Formula  Space group  Case  Theory  Remark  Result
2H-AlN  -  Si replacing Al adjacent to Ge replacing Al, charge -1, spin 1/2, about Cs symmetry, nucleus: Al with 4 N at 1.87 to 1.92 Å, 2.86 Å from the atom with the most spin, mean of 2 alike  HSE06  this charge is never the stable one  quadrupole coupling eQVzz/h of ²⁷Al -2.88 MHz; field-gradient asymmetry η 0.72; net spin on the atom (in its Voronoi cell) 0.056 electrons; net s spin on the atom (in its PAW sphere) -0.001 electrons; net p spin on the atom (in its PAW sphere) 0.005 electrons; net d spin on the atom (in its PAW sphere) 0.008 electrons
polar orthorhombic HfO₂  Pca2₁  interstitial H adjacent to La replacing Hf, charge -1, spin 1/2, about C1 symmetry, nucleus: O with 4 Hf at 2.10 to 2.29 Å and 1 H at 2.22 Å, 2.22 Å from the atom with the most spin  HSE06  this charge is never the stable one; the electron may be partly the host's own  net p spin on the atom (in its PAW sphere) 0.036 electrons
a 6-atom Sn cluster on monolayer MoSe2  -  unreacted with the surface  GGA-PBEsol  the same calculation in r2SCAN+rVV10 missed its lab check  energy of the heaped or upright form less the flat-lying form -1.50 eV
bare amorphous Al2O3  -  one impact of a neutral 25 eV Ar atom, incident along the normal, on a line that passes 0.79 Å from O 0.6 Å below the top and 0.88 Å from Al 1.2 Å below the top, slab at 0 K  r2SCAN molecular dynamics  one trajectory, not a mean; a learned potential made the glass  greatest depth of the Ar (below the host's highest atom, negative above it) 0.04 Å; closest approach of the projectile to any Al atom 1.62 Å; closest approach of the projectile to any O atom 1.72 Å; greatest recoil energy of any of the slab's Al atoms 6.29 eV; greatest recoil energy of any of the slab's O atoms 5.34 eV